DFT results

Formula; System; Functional; Remark; d(Ir–C) at the transition state for the bond being cleaved [Å]; Absolute value of the transition-state imaginary frequency, frozen slab [cm^-1]; Total net Bader charge of the adsorbed species in the TS geometry [e]; Zero-point energy contribution to the forward activation barrier [eV]
reaction IrCp(CO)2* → IrCp(CO)* + CO* on Ir(111) precovered with 5.6 NH per nm²; periodic surface cell of 1.61 square nanometres; rev-vdW-DF2; "the layer has a lower arrangement that the search missed; counts from the reactant's rearranged layer; the top may be too high, as its layer is in a higher form than the reactant's; the search may have missed a lower arrangement of the layer"; 3.00; 52; -0.26; 0.00